Calculated properties

Within MACE-MPA-0 (machine-learned potential), CuGaSeTe (P4/mmm) (remark: without LO-TO splitting) is found to have a highest Γ-point phonon frequency of 121 cm⁻¹.
MoSTe (R3m) was studied in LDA (remark: without LO-TO splitting), where its highest Γ-point phonon frequency equals 422 cm⁻¹.
Within PBE, K3P (P6_3/mmc) (remark: without LO-TO splitting) is found to have a highest Γ-point phonon frequency of 165 cm⁻¹.
Within PBE, ordered Si0.1Ge0.9 (Imm2) (remark: without LO-TO splitting) is found to have a highest Γ-point phonon frequency of 369 cm⁻¹.
Within MACE-MPA-0 (machine-learned potential), HgBe3S3Se (P3m1) (remark: without LO-TO splitting) is found to have a highest Γ-point phonon frequency of 575 cm⁻¹.
In6Sn (C2/m) was studied in MACE-MPA-0 (machine-learned potential) (remark: doubtful: it relaxed to a cell whose proportions differ from the given one's by over 8%; without LO-TO splitting), where its highest Γ-point phonon frequency equals 98 cm⁻¹.
Within vdW-DF-cx, YPbPTe (P4/mmm) (remark: without LO-TO splitting) is found to have a highest Γ-point phonon frequency of 177 cm⁻¹.
rock-salt TiC (Fm-3m) was studied in PET-OMat-S (machine-learned potential) (remark: without LO-TO splitting), where its highest Γ-point phonon frequency equals 466 cm⁻¹.